Computed values

PET-OMat-S (machine-learned potential) gives CsRb₂CrF₆ (Fm3̄m, No. 225) (remark: doubtful: the cell and its end members may not have kept one structure) a mixing energy relative to Rb₃CrF₆ and Cs₃CrF₆ in the Fm3̄m structure of 38.59 meV/atom.